DFT results

According to r²SCAN, a sheet of FeGeOSe (Pca2_1) (2 layers) (remark: not the ground state) has a magnetic moment of 1.00 Bohr magnetons per atom.
At the AM05 level, ordered MnGaAl0.5In0.5 (Amm2) shows a magnetic moment of 0.45 Bohr magnetons per atom.